Compound; Symmetry; Case; Functional; Remark; Result
a Si dangling bond (backed by two O and one Ge) with added F near the interface of SiO2 on Ge(001); -; 1.1 Å into the amorphous SiO2 from interface 2; HSE; "one site in one model; shallow levels aren't counted; a lower structure may be missing"; stable charge across the gap of Ge 0.00 e
diamond cubic Si; Fd-3m; Zn on Si's site next to interstitial O, charge -1, spin 1/2, about Cs symmetry, nucleus: Si with 4 Si at 2.35 to 2.36 Å, 7.27 Å from the atom with the most spin; DD-PBE0 on HSE06 geometries; -; net spin on the atom (in its Voronoi cell) 0.035 electrons
gas-phase dissociative electron attachment e⁻ + InH2(iPr) → InH(iPr) + H⁻; -; -; ωB97M-V//ωB97X-D3(BJ); not checked against measurements; thermochemical threshold energy at 0 K 2.23 eV
InGaZnO4 in a low-density amorphous state at 5.24 g/cm³; -; "O atom (bonded to 1 In, 1 Ga and 1 Zn; 2.56 Å from the defect) at an O vacancy holding one H (charge -1; as H on metal; the missing O was bonded to 1 In, 2 Ga and 1 Zn; nearest metals Zn at 1.6 Å, In at 2.0 Å, Ga at 2.3 Å, In at 3.2 Å and Ga at 3.4 Å)"; HSE06 on r²SCAN geometries; "such values missed their lab check; a learned potential made the glass; it may ionize in a larger cell; metals trap two of the electrons, and in HSE06 such forms are almost never as stable as charge +1; the sign means little, as η is near 1"; quadrupole coupling C_Q of ¹⁷O -5.28 MHz
gas-phase reaction TaCl4(Me-amd) → TaCl4 + Me-amd; -; Me-amd: N,N'-dimethylacetamidinato; a collision-limit estimate on PBE0-D3(BJ); not checked against measurements; "log10 of an upper bound on the high-pressure rate constant in s⁻¹ (200 °C) -21.5; log10 of an upper bound on the high-pressure rate constant in s⁻¹ (300 °C) -14.3; log10 of an upper bound on the high-pressure rate constant in s⁻¹ (400 °C) -9.2"
aqueous conversion of [Cu(CH4N2S)(H2O)5]²⁺ (octahedral, doublet, ligand bound by 1 S) to [Cu(CH4N2S)(H2O)4]²⁺ (square pyramidal, doublet, ligand bound by 1 S); -; "balanced by liquid water; ligand, in any protonation state: thiourea"; LC-ωPBE-D3(BJ)/SMD//B3LYP-D4 with no outer waters; "not checked against measurements; a structure keeps a stray imaginary mode"; standard Gibbs energy change at 25 °C -8.4 kJ/mol
zinc-blende SiGe; F-43m; interstitial B, an ordered alloy, in its lowest form at each charge; HSE; not checked against measurements; "change in formation energy at a hydrostatic volume change of -1.5% (charge +1, Fermi level at the valence band top) -2 meV; change in formation energy at a hydrostatic volume change of +1.5% (charge +1, Fermi level at the valence band top) 1 meV; change in formation energy at -2% biaxial strain in the (001) plane in the most favourable orientation (charge +1, Fermi level at the valence band top) 88 meV; change in formation energy at +2% biaxial strain in the (001) plane in the most favourable orientation (charge +1, Fermi level at the valence band top) 167 meV; change in formation energy at -1% strain under uniaxial stress along [110] in the most favourable orientation (charge +1, Fermi level at the valence band top) 60 meV; change in formation energy at +1% strain under uniaxial stress along [110] in the most favourable orientation (charge +1, Fermi level at the valence band top) 32 meV"
third transition state in the aqueous cleavage of the Si-O bond of Si(CH3)(OH)2-OSi(OH)3 (a cluster model of a low-k organosilicate) by HF2⁻; -; "3 further explicit waters, etchant at 1 mol/L, associative path; at this point: Si-O breaks"; ωB97M-V/SMD//B3LYP-D4; -; "Si-O Wiberg bond order (bond to the leaving group) 0.21; intrinsic atomic orbital charge on the central Si 1.86 e; intrinsic atomic orbital charge on the leaving O -0.89 e"
isolated slab with 5 metal-atom layers built from bulk P42/nmc HfO2 in the (101) orientation; -; 2 adsorbed H2O per face per 45 Å² surface unit cell, indices based on a 3.6 × 3.6 × 5.2 Å unit cell; one-shot HSE06 on r²SCAN+rVV10 orbitals and geometries; "the same calculation in r2SCAN+rVV10 missed its lab check; it may have no barrier to the lower form; only metastable"; "surface energy (mean of both faces, relative to the crystal and free H2O at 0 K) 0.2 J/m²; energy change from the bare film (per H2O taken up, negative if favorable) -1.355 eV"
α-quartz SiO2; P3221; Nb on Si's site, charge -1, spin 1, about C2 symmetry, nucleus: O with 2 Si at 1.60 to 1.63 Å, 3.52 Å from the atom with the most spin, mean of 2 alike; PBEsol on HSE06 geometries; -; "isotropic ¹⁷O hyperfine coupling a -7.28 MHz; axial ¹⁷O hyperfine coupling b (A∥ = a + 2b) -0.33 MHz; quadrupole coupling eQVzz/h of ¹⁷O -5.06 MHz; net spin on the atom (in its Voronoi cell) 0.017 electrons"
O vacancy with added NH near the interface of amorphous HfO2 on amorphous InGaZn4O7; -; a-HfO2 side of interface 1, d = 0.2 Å; r²SCAN; "one site in one model; the defect moves or rebonds away from this site; a lower structure may be missing; the passivant doesn't stay bonded at the defect; includes a wider rearrangement of the stack; not checked against measurements"; "binding energy (positive if bound) relative to a free NH radical (Fermi level at the VBM of amorphous InGaZn4O7) 2.36 eV; binding energy (positive if bound) relative to a free NH radical (Fermi level at mid-gap of amorphous InGaZn4O7) 1.57 eV"
As_Ir defect 0.6 Å beneath the Si-terminated (011) surface of IrSi; -; c > a > b cell setting, As does not stay on the site when relaxed; r²SCAN+rVV10 on rescaled rev-vdW-DF2 geometries; "the same calculation in rev-vdW-DF2 missed its lab check on pure metals; reference state: a whole plane shifted sideways, so it may depend on the slab's size"; segregation energy (from the like site 3.5 Å deep, negative if this site is favored) -1.72 eV
aluminum; Fm-3m; free-standing 1.2 nm thick (100) film, number of atomic layers N = 6; r²SCAN; this method missed its lab check on elements' work functions; work function 4.32 eV
(Ca, Si)-codoped w-GaN with Ca on 16.7% and Si on 16.7% of cation sites; -; no applied stress, one SQS realization with cell contents Ga32Ca8Si8N48; DFT-LDA; not checked against measurements; "lattice constant a 3.207 Å; lattice constant c 5.163 Å"
second intermediate in the aqueous cleavage of the Si-N bond of SiF-NH at a corner of the cage Si4(NH)6, whose other corners bear H (a cluster model of silicon nitride) by H3PO4; -; "3 further explicit waters, etchant at 1 mol/L, associative path; at this point: adduct"; ωB97M-V/SMD//B3LYP-D4; -; "Si-N Wiberg bond order (bond to the leaving group) 0.36; intrinsic atomic orbital charge on the central Si 1.81 e; intrinsic atomic orbital charge on the leaving N -0.96 e; Si-O Wiberg bond order (new bond) 0.69"
amorphous In-Ga-Zn-O (In:Ga:Zn = 4:1:1); -; Ga atom (bonded to 5 O at 1.86 to 2.13 Å) (the higher in coupling of 2 such), melt-quench model no. 4, without defects; r²SCAN; "such values missed their lab check; a learned potential made the glass; the sign means little, as η is near 1"; "quadrupole coupling C_Q of ⁷¹Ga 9.1 MHz; field-gradient asymmetry η 0.91"
gaseous C6F6; -; name: hexafluorobenzene; binary-encounter-Bethe (BEB) theory on Hartree-Fock orbitals with an ωB97M-V threshold; -; peak total electron-impact ionization cross section 13.7 Å²
(0001) surface of GaN, hydrogen-terminated away from the reaction site; -; reaction NH2* + H* → NH3(g) (recombinative desorption) at two neighbouring top atoms (B-NH2 and Ga-H), fractional H surface coverage 0.75, slab supercell with 1.05 nm² surface area per side; rev-vdW-DF2//r²SCAN+rVV10; "r2SCAN+rVV10 missed its lab check on barriers; the reference surface relaxed to a lower form"; "activation barrier 1.21 eV; reverse barrier (from the adsorbed products) 0.51 eV; overall barrier (largest rise from any state to a later one, desorption included) 1.86 eV"
In5Bi3; I4/mcm; r2SCAN-optimized geometry; r²SCAN + SOC; without dispersion, so weakly bound layers or chains may lie too far apart; "product ρλ of resistivity and mean free path (constant mean free path, along a) 28.2 ×10⁻¹⁶ Ω m²; product ρλ of resistivity and mean free path (constant mean free path, along c) 37.2 ×10⁻¹⁶ Ω m²; product ρλ of resistivity and mean free path (constant mean free path, from the conductivity's mean over directions) 30.7 ×10⁻¹⁶ Ω m²"
step in which adsorbed CHC(O)O and adsorbed O react to give adsorbed CC(O)O and adsorbed OH on Ru(10-15); -; -; rev-vdW-DF2; not checked against measurements; reaction energy (each species adsorbed separately) -0.23 eV
GaN(0001)-2×2, N adatom structure, H-covered; -; "reaction Mg(C5H5)2(g) + H* → MgC5H5* + C5H6(g) (exchange with a surface group; the molecule's C atom bonds to the surface group's H atom, and the rest of the molecule stays on the surface) at a surface N adatom, slab model with a 1.05 nm² lateral cell"; rev-vdW-DF2//r²SCAN+rVV10; not checked against measurements; "adsorption energy before reaction (negative if bound) -0.81 eV; reaction energy (from the separated reactants to the separated products) 0.59 eV; reaction energy (from the separated reactants to the adsorbed products, before desorption) 0.15 eV; desorption energy of the gaseous product 0.44 eV"
amorphous In-Ga-Zn-O (In:Ga:Zn = 2:1:1); -; O atom (bonded to 2 In and 1 Ga at 1.80 to 2.15 Å) (the lower in coupling of 2 such), melt-quench model no. 3, without defects; HSE06 on r²SCAN geometries; "such values missed their lab check; a learned potential made the glass"; quadrupole coupling C_Q of ¹⁷O 5.56 MHz
gas-phase ligand exchange Rh(acac)(cod) + AlH3 → RhH(cod) + AlH2(acac); -; acac: acetylacetonate, cod: 1,5-cyclooctadiene; PBE0-D3(BJ)//ωB97X-D3(BJ); not checked against measurements; reaction enthalpy at 298 K -81.3 kJ/mol
CCHCHCCHC adsorbed on Ni(111); -; -; rev-vdW-DF2; this method missed its lab check; formation energy (against CH4(g) and H2(g)) 7.14 eV
atomic N on the Ir(100) surface; -; 1.7 N atoms/nm², most stable site; r²SCAN+rVV10 on rescaled rev-vdW-DF2 geometries; "the same calculation in rev-vdW-DF2 missed its lab check on pure metals; the real surface reconstructs, unlike this one"; adsorption energy (N taken from gaseous NH3 minus 3/2 H2, negative if exothermic) 0.73 eV
gas-phase ion-pair formation e⁻ + InMeI → InMe⁺ + I⁻ + e⁻; -; -; PBE0-D3(BJ)//ωB97X-D3(BJ); not checked against measurements; thermochemical threshold energy at 0 K 6.11 eV
two-atom system of uncharged Ar and Y in free space; -; lowest electronic state found, relative to the separated-atom limit; scalar-relativistic r²SCAN; not checked against measurements; "interaction energy (0.6 Å apart) 754.7 eV; interaction energy (0.7 Å apart) 475.5 eV; interaction energy (0.8 Å apart) 311.3 eV; interaction energy (0.9 Å apart) 205.8 eV; interaction energy (1 Å apart) 136.7 eV; interaction energy (1.1 Å apart) 93.26 eV"
amorphous indium zinc oxide (5:1 In:Zn) with one O replaced by N; -; at the oxygen site whose three bonds to indium measured 2.09, 2.10 and 2.16 Å before defect formation; HSE; "a learned potential made the glass; not checked against measurements, and a related check on crystals missed; one site in one model; may include the glass's own relaxation"; transition level above valence band (+1/-1) 1.74 eV
Ce-doped Pca21 HfO2, 6.25% of cation sites, with (010)-layered dopants occupying adjacent cation planes in sequence; -; free of stress, Hf30Ce2O64 per cell, coherent 180° polarization switching through the tetragonal (t) phase; DFT-LDA; not checked against measurements; "switching barrier 65.5 meV per formula unit; energy of the reversed state relative to the start, with the dopants left in place -0.1 meV per formula unit; spontaneous polarization (half the charge switched along c) 54.4 μC/cm²"
gas-phase dissociative electron attachment e⁻ + Al(Me-amd) → Al⁻ + Me-amd; -; Me-amd: N,N'-dimethylacetamidinato; B2GP-PLYP-D3(BJ)//ωB97X-D3(BJ); not checked against measurements; thermochemical threshold energy at 0 K 4.15 eV
Y-doped wurtzite Al0.67Sc0.33N with Y on 16.7% of cation sites; -; (0001) epitaxial film, -2% biaxial strain, alloy modeled by one Al24Sc16Y8N48 SQS; r²SCAN+rVV10; not checked against measurements; "static permittivity perpendicular to c (at fixed strain) 10.49; static permittivity along c (at fixed strain) 13.98"
layered hexagonal (held flat) AlN with Zn on 25% of the cation sites and Ta on 12.5% of the cation sites; -; stress-free, one quasi-random Al30Zn12Ta6N48 cell; GGA-PBEsol; not checked against measurements; "lattice constant a 3.361 Å; lattice constant c 4.344 Å"